ordered Ga0.5Al0.5P [#115], +1% biaxial strain in the (001) plane, other dimensions held; revPBE; hole mass (harmonic mean over directions) 0.271 m_e
Mg4As2Se [#187]; MACE-MPA-0 (machine-learned potential); volume 27.8 Å³ per atom
La2YLuO6 [#156]; PW91; calculated smallest direct gap 4.231 eV
KLaHf2Se6 [#123]; GGA-PBE; formation energy -1.35 eV per atom
HfGeO4 [#115]; SevenNet-l3i5 (machine-learned potential) (remark: without LO-TO splitting); highest zone-center phonon 726 cm⁻¹
WNbS3Se, two-dimensional (2D) nanosheet; r²SCAN; density of states within about 0.2 eV of the Fermi level 0.473 states/eV per atom
HfZrO4 [R-3m]; MACE-MPA-0 (machine-learned potential); volume 11.2 Å³ per atom
Ga2AlN3 [#44]; r²SCAN+rVV10+SOC; electron effective mass 0.23 electron masses
ordered W0.5Mo0.5Te2 [#187]; LDA (remark: doubtful: it includes the strain energy of another functional's geometry); formation energy -0.19 eV per atom
CoPt2Ni3Si6 [#99]; SevenNet-l3i5 (machine-learned potential); volume 12.5 Å³ per atom
ordered Hf0.25Ti0.75Se2 [#215]; GGA-PBEsol; volume 21.1 Å³ per atom
In8TeSSe6 [#160], -3% biaxial strain in the (0001) plane, other dimensions held; PBEsol+D3(BJ); hole mass (harmonic mean over directions) 0.241 m_e
LiPtO6Cl [#149]; PET-OMAD-S (machine-learned potential); lowest optical phonon at the zone centre (negative if imaginary) 104.8 cm⁻¹
Cs2SnF6 [#225], at 5 GPa; GGA-PBEsol (remark: without LO-TO splitting); highest zone-center phonon 549 cm⁻¹
HoGdAl6 [#194]; PBE+U; volume 19.5 Å³ per atom
CoNiSn4 [#129]; MACE-MPA-0 (machine-learned potential); volume 20.2 Å³ per atom